Simulation summary

Calculations on an isolated Sn solute atom in monoclinic Nb6C5 (C2/m) with r²SCAN yield a heat of solution of tin on the niobium sublattice of 4.14 eV, a solution energy of Sn on the Nb site at saturation of 4.14 eV and a relaxation volume of Sn on the Nb site of 2.2 Å³.